Calculated properties

## a-SiO₂ (4.1 OH/nm²), HfCl4 adsorbed on a full inhibitor layer of acetic acid (bound by AcOH + OH* → C2H3O2* + H2O; 3.4 per nm²), less one molecule per cell,, 1.45 nm² cell, gas at 10 Pa
transition-state theory on ωB97M-V//r2SCAN+rVV10 results
remark: not checked against measurements; one patch of a glass that a learned potential made; the slab has a lower form; with estimated vibrations
log10 of the equilibrium site occupancy (fraction of sites) by the intact molecule at 250 °C, neglecting reactions: -0.8

## clean tungsten (110) surface, HfCl4 adsorbed on a full inhibitor layer of diethyl sulfide (bound by Et2S → C2H5S* + C2H5*; 2.7 per nm²), 1.48 nm² cell, gas at 10 Pa
transition-state theory on optB88-vdW//r2SCAN+rVV10 results
remark: not checked against measurements; with estimated vibrations
log10 of the equilibrium site occupancy (fraction of sites) by the intact molecule at 250 °C, neglecting reactions: -7.4

## clean cobalt (0001) surface, tricarbonyl(trimethylenemethane)ruthenium adsorbed on a full inhibitor layer of (dimethylamino)trimethylsilane (bound by SiMe3(NMe2) → SiC5H14N* + ½ H2; 2.0 per nm²), 1.47 nm² cell, gas at 10 Pa
transition-state theory on optB88-vdW//r2SCAN+rVV10 results
remark: not checked against measurements; it binds more strongly between the inhibitors; rates may be too high at low temperature; with estimated vibrations
log10 of the equilibrium site occupancy (fraction of sites) by the intact molecule at 250 °C, neglecting reactions: -6.3

## a-HfO₂ (6.7 OH/nm²), (cyclopentadienyl)tris(dimethylamido)hafnium adsorbed on a full inhibitor layer of aniline (bound by aniline + OH* → C6H6N* + H2O; 4.2 per nm²), 1.19 nm² cell, gas at 10 Pa
transition-state theory on optB88-vdW//r2SCAN+rVV10 results
remark: not checked against measurements; one patch of a glass that a learned potential made; with estimated vibrations
log10 of the equilibrium site occupancy (fraction of sites) by the intact molecule at 250 °C, neglecting reactions: -6.9

## TiN(111), with a full layer of O in the places of the next N, and H on one O in three, carrying the product of O-H* + MoO2Cl2 → O-MoO2Cl* + HCl, H2 adsorbed, 0.93 nm² cell, gas at 10 Pa
transition-state theory on optB88-vdW//r2SCAN+rVV10 results
remark: not checked against measurements; includes a surface proton's move
log10 of the equilibrium site occupancy (fraction of sites) by the intact molecule at 250 °C, neglecting reactions: -10.8

## clean ruthenium (0001) surface, tetrakis(ethylmethylamido)hafnium adsorbed on a full inhibitor layer of butanethiol (bound by BuSH → C4H9S* + ½ H2; 5.7 per nm²), less one molecule per cell,, 1.57 nm² cell, gas at 10 Pa
transition-state theory on r2SCAN+rVV10 results
remark: not checked against measurements; with estimated vibrations
log10 of the equilibrium site occupancy (fraction of sites) by the intact molecule at 250 °C, neglecting reactions: -10.4

## amorphous TiO2 with 4.1 OH per nm², tricarbonyl(trimethylenemethane)ruthenium adsorbed on a full inhibitor layer of aniline (bound by aniline + OH* → C6H6N* + H2O; 2.7 per nm²), less one molecule per cell,, 1.46 nm² cell, gas at 10 Pa
transition-state theory on r2SCAN+rVV10 results
remark: not checked against measurements; one patch of a glass that a learned potential made; with estimated vibrations
log10 of the equilibrium site occupancy (fraction of sites) by the intact molecule at 250 °C, neglecting reactions: -7.0

## amorphous Si₃N₄ with surface densities of 4.3 NH₂ and 4.3 NH per nm², tricarbonyl(trimethylenemethane)ruthenium adsorbed on a full inhibitor layer of CF3COOH (bound by CF3COOH + NH2* → C2O2F3* + NH3; 3.4 per nm²), 1.16 nm² cell, gas at 10 Pa
transition-state theory on r2SCAN+rVV10 results
remark: not checked against measurements; one patch of a glass that a learned potential made; the slab has a lower form; with estimated vibrations
log10 of the equilibrium site occupancy (fraction of sites) by the intact molecule at 250 °C, neglecting reactions: -8.6

## clean copper (111) surface, tetrakis(dimethylamido)hafnium adsorbed on a full inhibitor layer of pyridine (bound by pyridine → C5H4N* + ½ H2; 4.7 per nm²), 1.48 nm² cell, gas at 10 Pa
transition-state theory on rev-vdW-DF2//r2SCAN+rVV10 results
remark: not checked against measurements; with estimated vibrations
log10 of the equilibrium site occupancy (fraction of sites) by the intact molecule at 250 °C, neglecting reactions: -10.8

## p(2×2) asymmetric-dimer structure of clean Si(100), Ge2H6 adsorbed, 1.18 nm² cell, gas at 10 Pa
transition-state theory on optB88-vdW//r2SCAN+rVV10 results
remark: not checked against measurements
log10 of the equilibrium site occupancy (fraction of sites) by the intact molecule at 250 °C, neglecting reactions: -5.2

## a-Al₂O₃ (7.2 OH/nm²), H2O adsorbed on a full inhibitor layer of aniline (bound by aniline + OH* → C6H6N* + H2O; 4.5 per nm²), 1.11 nm² cell, gas at 10 Pa
transition-state theory on rev-vdW-DF2//r2SCAN+rVV10 results
remark: r2SCAN+rVV10 missed its lab check on layers' densities and losses; one patch of a glass that a learned potential made; the slab has a lower form
log10 of the equilibrium site occupancy (fraction of sites) by the intact molecule at 250 °C, neglecting reactions: -4.9

## clean molybdenum (110) surface, H2 adsorbed on a full inhibitor layer of 3-hexyne (bound by hexyne → C6H9* + ½ H2; 3.3 per nm²), 1.54 nm² cell, gas at 10 Pa
transition-state theory on rev-vdW-DF2//r2SCAN+rVV10 results
remark: r2SCAN+rVV10 missed its lab check on layers' densities and losses; the reference surface relaxed to a lower form
log10 of the equilibrium site occupancy (fraction of sites) by the intact molecule at 250 °C, neglecting reactions: -9.8

## clean platinum (111) surface, HfCl4 adsorbed on a full inhibitor layer of ethanol (bound by EtOH → C2H5O* + ½ H2; 4.2 per nm²), 1.67 nm² cell, gas at 10 Pa
transition-state theory on r2SCAN+rVV10 results
remark: not checked against measurements; the reference layer relaxed to a lower form; with estimated vibrations
log10 of the equilibrium site occupancy (fraction of sites) by the intact molecule at 250 °C, neglecting reactions: 0.0

## clean C54-TiSi₂(001), MoO2Cl2 adsorbed on a full inhibitor layer of ethanol (bound by EtOH → C2H5O* + H*; 5.1 per nm²), less one molecule per cell,, 1.57 nm² cell, gas at 10 Pa
transition-state theory on r2SCAN+rVV10 results
remark: not checked against measurements; the slab has a lower form; with estimated vibrations
log10 of the equilibrium site occupancy (fraction of sites) by the intact molecule at 400 °C, neglecting reactions: -0.9

## hydroxylated m-ZrO₂(-111) with 4.5 bridging OH/nm², bis(ethylcyclopentadienyl)ruthenium adsorbed on a full inhibitor layer of ethanol (bound by EtOH + OH* → C2H5O* + H2O; 4.5 per nm²), 1.33 nm² cell, gas at 10 Pa
transition-state theory on rev-vdW-DF2//r2SCAN+rVV10 results
remark: not checked against measurements; with estimated vibrations
log10 of the equilibrium site occupancy (fraction of sites) by the intact molecule at 250 °C, neglecting reactions: -9.4

## amorphous MoO₃ slab with a surface OH density of 4.1 per nm², modeling the native oxide on molybdenum, trimethoxy(propyl)silane adsorbed, 1.46 nm² cell, gas at 10 Pa
transition-state theory on rev-vdW-DF2//r2SCAN+rVV10 results
remark: not checked against measurements; one patch of a glass that a learned potential made
log10 of the equilibrium site occupancy (fraction of sites) by the intact molecule at 250 °C, neglecting reactions: -6.8

## Ru(0001) surface covered by disordered RuO₂ with 3.8 OH/nm² (Ru native-oxide model), MoCl5 adsorbed, 1.57 nm² cell, gas at 10 Pa
transition-state theory on rev-vdW-DF2//r2SCAN+rVV10 results
remark: not checked against measurements; includes a change of the surface's moments; includes a rearrangement of the surface; its electronic state is in doubt; one patch of a glass that a learned potential made
log10 of the equilibrium site occupancy (fraction of sites) by the intact molecule at 250 °C, neglecting reactions: 0.0